Calculated properties

Q: What does r2SCAN shifted to the HSE06 gap give for Hf2 Ni1 S4 [Cm, No. 8]?
A: The refractive index at long wavelengths is 3.49, the electronic permittivity is 12.2, the refractive index at 589 nm is 4.10, the birefringence at long wavelengths is 0.093, the birefringence at 589 nm is 0.443 and the onset of direct absorption at 1 per μm is 1.12 eV.

Task: estimate the r2SCAN+rVV10 shifted to the HSE06 gap result for barium thioaluminate (BaAl2S4) [Cccm, No. 66].
Answer: refractive index at long wavelengths 2.05, electronic permittivity 4.21, refractive index at 589 nm 2.11, birefringence at long wavelengths 0.038, birefringence at 589 nm 0.041 and Abbe number 28

Task: estimate the r2SCAN+rVV10 shifted to the HSE06 gap result for PdO2 [Cmce].
Answer: refractive index at long wavelengths 2.90, electronic permittivity 8.44, refractive index at 589 nm 3.19, birefringence at long wavelengths 0.714, birefringence at 589 nm 0.827 and Abbe number 8.0

Task: estimate the r2SCAN+U shifted to the HSE06 gap result for As5 Fe4 O13 [P-1, No. 2].
Answer: refractive index at long wavelengths 2.11, electronic permittivity 4.44, refractive index at 589 nm 2.23, birefringence at long wavelengths 0.072, birefringence at 589 nm 0.069 and onset of direct absorption at 1 per μm 1.65 eV

Task: estimate the r2SCAN+rVV10 shifted to the HSE06 gap result for At2 Gd2 Ge1 [P-3m1, No. 164].
Answer: refractive index at long wavelengths 3.43, electronic permittivity 11.7, refractive index at 589 nm 2.63, birefringence at long wavelengths 0.741, birefringence at 589 nm 1.308 and onset of direct absorption at 1 per μm 0.90 eV

Task: estimate the r2SCAN+rVV10 shifted to the HSE06 gap result for K3 Pu1 Sb2 Se6 [C2/m, No. 12].
Answer: refractive index at long wavelengths 2.69, electronic permittivity 7.25, refractive index at 589 nm 2.98, birefringence at long wavelengths 0.293, birefringence at 589 nm 0.437 and onset of direct absorption at 1 per μm 2.65 eV

Q: What does r2SCAN shifted to the HSE06 gap give for Ti2Ni2InSb [I-42d]?
A: The refractive index at long wavelengths is 4.81, the electronic permittivity is 23.1, the refractive index at 589 nm is 4.58, the birefringence at long wavelengths is 0.009, the birefringence at 589 nm is 0.109 and the onset of direct absorption at 1 per μm is 0.83 eV.

Task: estimate the r2SCAN+rVV10 shifted to the HSE06 gap result for As1 Ba3 Bi1 [P2_1/c, No. 14].
Answer: refractive index at long wavelengths 3.10, electronic permittivity 9.63, refractive index at 589 nm 3.44, birefringence at long wavelengths 0.182, birefringence at 589 nm 0.086 and onset of direct absorption at 1 per μm 1.28 eV